Computed values

Compound & Space group & Case & Theory & Remark & Result \\
\hline
trimolybdenum silicide & Pm-3n & Zr substituting for Mo & optB86b-vdW on r2SCAN geometries & not checked against measurements & solution energy (against bulk Zr and bulk Mo) -0.15 eV \\
amorphous In-Ga-Zn oxide (In:Ga:Zn = 3:2:1) & - & Zn atom (bonded to 4 O; to 5 O without the defect; 3.46 Å from the defect) at an O vacancy holding one H (charge -1; as H on metal; the missing O was bonded to 1 In, 1 Ga and 2 Zn; nearest metals Ga at 1.8 Å, Zn at 2.1 Å, In at 2.4 Å, Zn at 2.7 Å and Ga at 3.2 Å) & HSE06 on r2SCAN geometries & such values missed their lab check; a learned potential made the glass; it may ionize in a larger cell; metals trap two of the electrons, and in HSE06 such forms are almost never as stable as charge +1 & quadrupole coupling C_Q of ⁶⁷Zn 26.0 MHz \\
non-crystalline In-Ga oxide of metal composition In:Ga = 2:1 & - & In atom (bonded to 6 O; 2.69 Å from the defect) at interstitial H (charge +1; as a hydroxyl; nearest metals Ga at 2.6 Å, In at 2.7 Å, In at 2.8 Å, In at 2.8 Å and Ga at 3.1 Å) & LAK on r2SCAN geometries & such values missed their lab check, which had only other elements; a learned potential made the glass; the sign means little, as η is near 1 & quadrupole coupling C_Q of ¹¹⁵In -158 MHz \\
amorphous 2:1:3 indium-gallium-zinc oxide & - & O atom (neighbours Ga at 1.93 Å (which has 4 O), In at 2.08 Å (5 O), In at 2.23 Å (6 O); 1.95 Å from the defect) at an O vacancy (charge +2; the missing O was bonded to 3 In and 1 Zn; nearest metals In at 2.1 Å, In at 2.4 Å, In at 2.7 Å, Zn at 2.8 Å and Zn at 3.4 Å), spectrum broadened by 1 eV, photon energies calibrated using the experimental ZnO peak & LAK with a full core hole on r2SCAN geometries & such values missed their lab check; a learned potential made the glass; includes a lasting rearrangement of the glass & onset of the O K-edge absorption (where the cross-section reaches 0.25 Mb) 531.13 eV; centroid of the O K-edge absorption (over 528 to 548 eV) 538.42 eV; peak energy of the O K-edge absorption (1st of 4 peaks) 533.0 eV; peak energy of the O K-edge absorption (2nd of 4 peaks) 538.4 eV; peak energy of the O K-edge absorption (3rd of 4 peaks) 542.9 eV; peak energy of the O K-edge absorption (4th of 4 peaks) 545.8 eV \\
post-reaction complex of the abstraction RhCl3 + GeH3 → RhCl2 + GeH3Cl in the gas phase & - & doublet spin state & ωB97X-D3(BJ) & - & Rh-Ge distance (additional bond between the two reactants) 2.41 Å; Rh-Ge Mayer bond order (additional bond between the two reactants) 0.56; Rh-H distance (additional bond between the two reactants) 1.69 Å; Rh-H Mayer bond order (additional bond between the two reactants) 0.44; total Hirshfeld charge on the first reactant's atoms -0.30 e; net spin population on the first reactant's atoms 1.00 \\
F-terminated α-Al2O3(0001) (15.3 F/nm²) & - & ligand transfer F* + AlCl2(CH3) → Cl* + AlFCl(CH3), which hands Cl to a top Al atom (originally bonded to 3 O and 3 F), 1.37 nm² surface cell & RPBE//r2SCAN+rVV10 & r2SCAN+rVV10 missed its lab check on barriers; a surface atom is also pulled from its site & activation barrier (from the adsorbed state) 1.71 eV; transition-state energy (relative to the separated reactants) 1.95 eV; reverse barrier (from the adsorbed products) 0.93 eV \\
adsorbed cyclo-CH2CH2CH2CH2CH2 on the (111) surface of platinum & - & - & optB88-vdW//rev-vdW-DF2 & the same calculation in rev-vdW-DF2 missed its lab check on binding energies & harmonic free energy of adsorption at 10 Pa (200 °C) 0.41 eV; harmonic free energy of adsorption at 10 Pa (300 °C) 0.66 eV; harmonic free energy of adsorption at 10 Pa (400 °C) 0.89 eV \\
V atom inserted into amorphous Ti38B25N37 & - & geometry-optimized from the largest cavities, site average & r2SCAN meta-GGA & a learned potential made the glass & Bader charge of V (at rest) 1.20 e; Bader volume of V (at rest) 10.2 Å³; magnetic moment of V (at rest) 1.00 μB; distance from V to its nearest atom (at rest) 2.02 Å \\
silicon (100) surface in the 2×1 reconstruction with one bromine atom at each end of every dimer & - & etch step (*Si)2SiBr2 + HCl(g) → (*Si)SiBr2Cl + *SiH (HCl breaking the Si-Si back bond; once the site has reacted with 1 Br2), 1.18 nm² surface cell & r2SCAN+rVV10 & includes the strain of a crowded layer; one ligand starts as a bridge to another atom & Si-Cl distance at the transition state (a bond that the reaction forms) 3.09 Å; Si-H distance at the transition state (a bond that the reaction forms) 1.91 Å; Cl-H distance at the transition state (a bond that the reaction breaks) 1.74 Å; Si-Si distance at the transition state (a bond that the reaction breaks) 2.68 Å; lower bound on the transition state's imaginary frequency 829 cm-1 \\
SiO2(101) (α-cristobalite, 4.9 single silanols/nm²) & - & reaction O-AlMeCl* + H2O2 → O-AlCl(OMe)* + H2O (oxidant's insertion; following O-H* + AlMe2Cl → O-AlMeCl* + CH4; the grafted Al is bonded to one O and one OH of the surface), 1.63 nm² supercell & transition-state theory on RPBE//r2SCAN+rVV10 & not checked against measurements; a higher saddle may lie on the way & log10 of the rate of crossing the barrier in s⁻¹ (from the gas at 1 Torr, per free site, 100 °C) -9.6; log10 of the rate of crossing the barrier in s⁻¹ (from the gas at 1 Torr, per free site, 200 °C) -7.3; log10 of the rate of crossing the barrier in s⁻¹ (from the gas at 1 Torr, per free site, 300 °C) -5.8; log10 of the rate of crossing the barrier in s⁻¹ (from the gas at 1 Torr, per free site, 400 °C) -4.7; log10 of the rate constant of crossing the barrier in s⁻¹ (from the adsorbed state, 100 °C) -2.6; log10 of the rate constant of crossing the barrier in s⁻¹ (from the adsorbed state, 200 °C) 0.7 \\
gaseous Ga(EtCp)Me2 & - & name: (ethylcyclopentadienyl)dimethylgallium & binary-encounter-Bethe (BEB) theory on G0W0 levels//ωB97X-D3(BJ) & not checked against measurements & electron-impact ionization rate coefficient (Maxwellian electrons, kT = 2 eV) 1.1e-15 m³/s; electron-impact ionization rate coefficient (Maxwellian electrons, kT = 3 eV) 7.3e-15 m³/s; electron-impact ionization rate coefficient (Maxwellian electrons, kT = 5 eV) 4.2e-14 m³/s; electron-impact ionization rate coefficient (Maxwellian electrons, kT = 10 eV) 2e-13 m³/s \\
germanium & - & Bi-vacancy complex, at the measured lattice, charge 0, spin 1/2, about Cs symmetry, nucleus: Ge with 3 Ge at 2.47 to 2.50 Å, with the most spin, mean of 2 alike & PBEsol on HSE06 geometries & probably depends on the cell's size; sensitive to the k-mesh; rough, as it's sensitive to the k-mesh; the isotropic part lacks core polarization & isotropic ⁷³Ge hyperfine coupling a -69.6 MHz; axial ⁷³Ge hyperfine coupling b (A∥ = a + 2b) -5.16 MHz \\
reactant complex (RC) of the oxidative addition MoI4(g) + CH3OH(g) → MoH(CH3O)I4(g) & - & triplet multiplicity & ωB97X-D3(BJ) & - & entropy at 298 K and 1 bar relative to the separated reactants -142.5 J/(mol K); total Hirshfeld charge on the first reactant's atoms -0.16 e; net spin population on the first reactant's atoms 1.96 \\
CH2OH adsorbed on the (211) surface of iridium precovered with 1.6 hfac per nm² & - & 1.82 nm² cell, hfac: hexafluoroacetylacetonate & r2SCAN+rVV10//rev-vdW-DF2 & the same calculation in rev-vdW-DF2 missed its lab check on clean surfaces & formation energy (against CH4(g), H2O(g) and H2(g)) -0.21 eV \\
monoclinic HfO2 & P21/c & interstitial W, net spin 1 μB at charge -3 and 0 μB at charge -4 & DD-r2SCAN & one charge is never the lowest (negative U) & transition level above valence band (-3/-4) 5.94 eV; transition level below conduction band (-3/-4) 0.64 eV \\
single tungsten adatom on Ru(0001) whose surface layer is a quarter Mg & - & - & DFT (PBEsol) & the added element's arrangement is assumed & distance to the nearest Ru atom (at the easiest hop's saddle) 2.19 Å; height above the clean surface's outermost atom (at the easiest hop's saddle) 1.09 Å; Bader charge (at the easiest hop's saddle) 0.12 e; magnitude of its Hirshfeld spin moment (at the easiest hop's saddle) 0.00 μB \\
rutile SnO2 & P42/mnm & N on O's site next to N on O's site, charge +2, spin 1, about C1 symmetry, nucleus: N with 1 N at 1.28 Å and 2 Sn at 2.12 to 2.34 Å, part of the defect and with the most spin & HSE06 hybrid DFT & - & principal ¹⁴N hyperfine value (smallest in size) -6.84 MHz; principal ¹⁴N hyperfine value (middle in size) 17.7 MHz; principal ¹⁴N hyperfine value (largest in size) 41.0 MHz; core-polarization part of the isotropic ¹⁴N hyperfine coupling -23.3 MHz \\
gallium arsenide & - & vacant As site complexed with antisite Ga on the As sublattice, charge +1, atom: Ga with 3 Ga at 2.42 to 2.48 Å, part of the defect & r2SCAN ΔSCF & such values missed their lab check, which had only other elements; one k-point can split like atoms by about 0.3 eV; less sure, as charge may have moved towards the hole & core-level Ga 2p binding-energy shift (relative to the perfect crystal) -0.40 eV; final-state (screening) part of the Ga 2p shift (relative to the perfect crystal) -0.20 eV \\
reactant complex (RC) of the oxidative addition RuCl2(CO)2(g) + CH3CH2I(g) → Ru(C2H5)Cl2I(CO)2(g) & - & multiplicity = 1 & ωB97X-D3(BJ) & - & C-I distance (bond that the reaction breaks) 2.13 Å; C-I Mayer bond order (bond that the reaction breaks) 0.99; Ru-C distance (bond that the reaction forms) 3.85 Å; Ru-C Mayer bond order (bond that the reaction forms) 0.00; Ru-I distance (bond that the reaction forms) 2.67 Å; Ru-I Mayer bond order (bond that the reaction forms) 0.57 \\
free h-BN monolayer in vacuum & - & one impact of a neutral 25 eV F atom, normal incidence, aimed 0.1 Å from the highest B atom, on a line passing 0.10 Å from an B at the top and 1.38 Å from an N at the top, slab at 0 K, depths below the host's highest atom, negative above it & r2SCAN molecular dynamics & one trajectory, not a mean & kinetic energy of the projectile (at 0.6 fs) 25.42 eV; kinetic energy of the projectile (at 4.5 fs) 25.50 eV; kinetic energy of the projectile (at 8.4 fs) 25.37 eV; kinetic energy of the projectile (at 12.3 fs) 20.67 eV; kinetic energy of the projectile (at 14.7 fs) 5.30 eV; kinetic energy of the projectile (at 28.1 fs) 0.90 eV \\
bare Mo(110) surface & - & band of the antisymmetric C-H stretch of CH3 bonded to N (2 modes per cell) at the reacting site before the step NMe2* + H* → HNMe2 (earlier: HNMe2 dissociates at a bond to H), cell area 1.1 nm² & r2SCAN+rVV10 & such values missed their lab check in r2SCAN+rVV10 & harmonic wavenumber of the band's lowest mode 3024 cm-1; harmonic wavenumber of the band's highest mode 3029 cm-1 \\
amorphous In-Ga oxide (In:Ga = 1:1) & - & O atom (bonded to 2 In and 1 Ga; 3.54 Å from the defect) at an O vacancy holding two H (charge +2; as one H on metal and a hydroxyl; the missing O was bonded to 3 In and 1 Ga; nearest metals In at 2.0 Å, In at 2.2 Å, Ga at 2.4 Å, In at 2.8 Å and In at 3.8 Å) & r2SCAN meta-GGA & such values missed their lab check; a learned potential made the glass; the sign means little, as η is near 1 & quadrupole coupling C_Q of ¹⁷O 4.14 MHz; field-gradient asymmetry η 0.98 \\
cadmium telluride & - & Na substituting for Cd complexed with In substituting for Cd, charge 0, atom: Na with 4 Te at 2.94 to 2.98 Å, part of the defect & PBEsol ΔSCF on r2SCAN geometries & such values missed their lab check, which had only other elements & core-level Na 1s binding-energy shift (relative to Na on Cd's site at charge -1) 0.30 eV \\
short-circuited metal-ferroelectric-metal capacitor with (001)-oriented Pca21 ZrO2 and RuAl(110) electrodes & - & thickness 8 cation planes, CsCl-structured RuAl strained in plane to the ferroelectric, atomically sharp interfaces, monodomain, polarization with respect to the cubic fluorite phase & LDA on r2SCAN+rVV10 geometries & not checked against measurements & out-of-plane electric field in the film (negative if it opposes the polarization) 2.2 MV/cm \\
reaction Ni(iPr-amd)* → Ni(CH3CH(CH3)NC(CH3)NC(CH3)CH3)* + H* on Al-terminated Ni2Al3(10-11) & - & iPr-amd: N,N'-diisopropylacetamidinate & rev-vdW-DF2 & this method puts whole depositions too far uphill & reaction energy (each species adsorbed separately) -0.16 eV \\
gallium nitride & - & Ni interstitial, charge state q = 0 & DFT (PBEsol) & rough, as an atom is too loosely held to be harmonic & stretching force constant between Ni and N (the 2 nearest N among the neighbors of Ni and of its starting site) 10.6 eV/Å²; stretching force constant between Ni and Ga (the nearest Ga among the neighbors of Ni and of its starting site) 16.1 eV/Å²; stretching force constant between Ni and N (the 3rd nearest N among the neighbors of Ni and of its starting site) 2.4 eV/Å²; stretching force constant between Ni and Ga (the 2nd to 3rd nearest Ga among the neighbors of Ni and of its starting site) 6.3 eV/Å²; stretching force constant between Ni and Ga (the 4th to 5th nearest Ga among the neighbors of Ni and of its starting site) 3.1 eV/Å² \\
AlH(CH3)2F* → Al(CH3)2F* + H* on Al/Ru-terminated RuAl(110) & - & - & harmonic transition-state theory on rev-vdW-DF2 & this method missed its lab check on barriers; the saddle has no imaginary mode on a rigid slab; the saddle is mainly another motion than the bond's breaking & log10 of the forward rate constant in s⁻¹ (200 °C) 12.4; log10 of the forward rate constant in s⁻¹ (300 °C) 12.4; log10 of the forward rate constant in s⁻¹ (400 °C) 12.4; log10 of the backward rate constant in s⁻¹ (300 °C, per site at unit coverages) 6.5 \\
shorted metal-ferroelectric-metal structure of Pca2_1 Hf0.5Zr0.5O2(001) with W(110) as top and bottom electrodes & - & thickness 8 cation planes, ordered alloy, bcc W electrodes strained onto the film, abrupt single-domain, P with respect to cubic fluorite, top interface with its first electrode layer replaced by Ta & RPBE on r2SCAN+rVV10 geometries & not checked against measurements; such voltages were far off in lab checks, mostly with the wrong sign & built-in voltage (top electron barrier minus bottom, at zero displacement field) -0.33 V \\
sinoite (disilicon dinitride oxide) & - & P substituting for Si complexed with P substituting for Si, charge +1, spin 1/2, about C1 symmetry, nucleus: N with 1 P at 1.67 Å and 2 Si at 1.75 Å, 1.67 Å from the atom with the most spin & HSE06 hybrid DFT & this charge is never the stable one & isotropic ¹⁴N hyperfine coupling a 29.3 MHz; axial ¹⁴N hyperfine coupling b (A∥ = a + 2b) 3.53 MHz; quadrupole coupling eQVzz/h of ¹⁴N -2.92 MHz; field-gradient asymmetry η 0.62; net spin on the atom (in its Voronoi cell) 0.069 electrons; net s spin on the atom (in its PAW sphere) 0.010 electrons \\
TiSi2 & Cmcm & Co migration by the vacancy mechanism, on Ti's site, paired with a vacancy of Ti, axes a < c < b, rich limits set by the pure elements or spontaneous vacancies, ignoring other compounds & RPBE on r2SCAN geometries & the same calculation in r2SCAN missed its lab check; an upper bound; a lower path may be missing; diffusion in real samples may be far faster & activation energy of diffusion with equilibrium vacancies (Ti-rich) 5.94 eV; activation energy of diffusion with equilibrium vacancies (Si-rich) 4.56 eV \\
amorphous 4:1:1 indium-gallium-zinc oxide & - & O atom (bonded to 2 In, 1 Ga and 1 Zn at 1.84 to 2.30 Å), sample 6, generated by quenching, no defect introduced & r2SCAN meta-GGA & such values missed their lab check; a learned potential made the glass & quadrupole coupling C_Q of ¹⁷O -2.80 MHz; field-gradient asymmetry η 0.12 \\
the gas-phase dissociative electron attachment e⁻ + LaCp2(SiH3) → LaCp(SiH3)⁻ + Cp & - & - & PBE0-D3(BJ)//ωB97X-D3(BJ) & not checked against measurements; a ground state's spin is unsure & thermochemical threshold energy at 0 K 3.50 eV \\